{"formula": "LaVGe3", "sg": "P63/mmc", "case": "K substituting for La, 1 in 6", "xc": "LAK", "density of states N(E) averaged over approximately E_F ± 0.4 eV [states/eV per atom]": 0.403}
{"formula": "La3Si3Sb", "sg": "No. 187", "xc": "r2SCAN meta-GGA", "density of states N(E) averaged over approximately E_F ± 0.4 eV [states/eV per atom]": 0.409}